H:Si0.5Ge0.5(100)-(2×1) with both atoms of every dimer singly H-terminated, O atom (bonded to 2 Si of the surface) of reacted MoO2Cl2 (split into Cl2HMoO (with H from the slab, on Ge) and O (on Si)), adsorption density 0.82 nm⁻² by PBEsol ΔSCF on r²SCAN+rVV10 geometries (remark: its lab check passed, but had no case like this; one random arrangement of the alloy; other products may be lower) -> core-level O 1s binding energy (from the vacuum level of the adsorbate-free surface, calibrated to one measured line) 535.78 eV
low quartz (SiO2), Cr substituting for Si, atoms exchanged with reservoirs of the pure elements by HSE06 (remark: a hybrid suits this metal reservoir poorly; not checked against measurements) -> formation energy with Fermi level at valence band top (charge -2) 15.78 eV
ScRu6P4 (P-6m2, No. 187), crystal structure from r2SCAN by PBEsol -> product ρλ of resistivity and mean free path (constant mean free path, along a) 41.5 ×10⁻¹⁶ Ω m², product ρλ of resistivity and mean free path (constant mean free path, along c) 9.84 ×10⁻¹⁶ Ω m², product ρλ of resistivity and mean free path (constant mean free path, from the conductivity's mean over directions) 20.0 ×10⁻¹⁶ Ω m²
bixbyite In2O3 (Ia-3), Mg on In's site next to a vacancy of O, charge +2, spin 1/2, on the In site with 6 O at a mean 2.19 Å, about C1 symmetry, nucleus: In with 6 O at 2.15 to 2.26 Å, 2.26 Å from the atom with the most spin by HSE06 (remark: the isotropic part lacks core polarization) -> principal ¹¹⁵In hyperfine value (smallest in size) -56.8 MHz, principal ¹¹⁵In hyperfine value (middle in size) -57.6 MHz, principal ¹¹⁵In hyperfine value (largest in size) -62.7 MHz
aqueous-phase Si–Ge bond scission in the SiGe cluster model Si(GeH3)(OH)2-GeH3 by HO2⁻ without O–O cleavage in the anion, associative attack at 1 molar etchant, with 3 more water molecules included explicitly by ωB97M-V/SMD//B3LYP-D4 (remark: this method missed its lab check) -> electronic energy of the reactant complex relative to the separated reactants -82.1 kJ/mol, electronic energy of the first transition state relative to the separated reactants (Si-O forms) -52.7 kJ/mol, electronic energy of the first intermediate relative to the separated reactants (adduct) -77.2 kJ/mol, electronic energy of the second transition state relative to the separated reactants (Si-Ge breaks) -69.4 kJ/mol, electronic energy of the second intermediate relative to the separated reactants (with the bond broken and a new group on the center) -85.8 kJ/mol, electronic energy of the third transition state relative to the separated reactants (H transfer) -59.9 kJ/mol
gas-phase reaction [InFCl2]2 → 2 InFCl2 by a collision-limit estimate on r²SCAN-D4//PBE0-D3(BJ) (remark: not checked against measurements) -> log10 of an upper bound on the high-pressure rate constant in s⁻¹ (200 °C) -2.1, log10 of an upper bound on the high-pressure rate constant in s⁻¹ (300 °C) 1.7, log10 of an upper bound on the high-pressure rate constant in s⁻¹ (400 °C) 4.4
InGaZnO4 (amorphous), Zn atom (bonded to 4 O; 2.99 Å from the defect) at interstitial H (charge +1; as a hydroxyl; nearest metals Zn at 2.4 Å, Zn at 2.5 Å, Zn at 2.5 Å, In at 2.7 Å and Ga at 2.9 Å) by r2SCAN (remark: not checked against measurements; a learned potential made the glass; without the cell's charged background, about 0.2 eV higher per unit of positive charge; with the core hole its sign may differ) -> initial-state Zn 1s binding-energy shift (relative to its element's mean in the defect-free film) -0.23 eV, initial-state Zn 1s binding-energy shift (relative to the same atom without the defect) 0.20 eV
tetragonal (P42/nmc) ZrO2 with Y on 6.25% of the cation sites and compensating vacancies on 1.56% of the O sites, clamped to the polar phase's (111) plane at 0% biaxial strain, in its own lowest orientation, one quasi-random Zr30Y2O63 cell by r²SCAN+rVV10 (remark: not checked against measurements) -> mean optical permittivity 5.02